First-principles data

crystal; symmetry; system; method; remark; result
baddeleyite-type HfO₂; -; Ba–Ta complex (BaHf–TaHf); HSE06; "the host may rearrange around Ba_Hf–Ta_Hf(+1); the host may rearrange around Ba_Hf(0)"; binding energy (positive if they attract) (Ba_Hf(0) + Ta_Hf(+1) → Ba_Hf–Ta_Hf(+1)) 0.29 eV
α-Al₂O₃; R3̄c; Ga–Ti complex (GaAl–TiAl); r2SCAN; -; "binding energy (positive if they attract) (Ga_Al(0) + Ti_Al(+1) → Ga_Al–Ti_Al(+1)) 0.05 eV; binding energy (positive if they attract) (Ga_Al(0) + Ti_Al(0) → Ga_Al–Ti_Al(0)) 0.03 eV; binding energy (positive if they attract) (Ga_Al(0) + Ti_Al(-1) → Ga_Al–Ti_Al(-1)) 0.03 eV"
m-O₂Zr; -; C–Ge complex (CO–GeZr); HSE06; "the host may rearrange around C_O–Ge_Zr(+6); C_O–Ge_Zr(+6) may not be converged; C_O(+6) may not be converged"; binding energy (positive if they attract) (Fermi level at the host's own trapped hole's level) 0.60 eV
zinc-blende InP; F-43m; Mg on In's site next to Mg on In's site; HSE06; the host may rearrange around Mg_In–Mg_In(0); "binding energy (positive if they attract) (Fermi level at the valence band's top) -0.10 eV; binding energy (positive if they attract) (between neutral defects) -0.10 eV"
HfSiO4; I41/amd; Ti on Hf's site next to a vacancy of Si; HSE06; "Ti_Hf–v_Si(-4) may not be converged; Ti_Hf–v_Si can rearrange into a lower defect; v_Si(-4) may not be converged; v_Si can rearrange into a lower defect"; binding energy (positive if they attract) (Fermi level at mid-gap) 1.19 eV
monoclinic Ga₂O₃; -; Al–vacancy complex (AlGa–VGa); HSE06; "Al_Ga–v_Ga can rearrange into a lower defect; v_Ga can rearrange into a lower defect"; "binding energy (positive if they attract) (Fermi level at the conduction band's bottom) 0.07 eV; binding energy (positive if they attract) (between neutral defects) -0.09 eV"
alpha-quartz O₂Si; -; Al–Li complex (Al_{Si}–Liᵢ); HSE06; -; "binding energy (positive if they attract) (Fermi level at the valence band's top) 0.14 eV; binding energy (positive if they attract) (Fermi level at mid-gap) 1.36 eV; binding energy (positive if they attract) (between neutral defects) 7.47 eV"
wurtzite AlN; P63mc; interstitial N next to interstitial N; PBE0; "the host may rearrange around N_i–N_i(-4); N_i–N_i(-4) may not be converged"; binding energy (positive if they attract) (N_i(-3) + N_i(-1) → N_i–N_i(-4)) -0.21 eV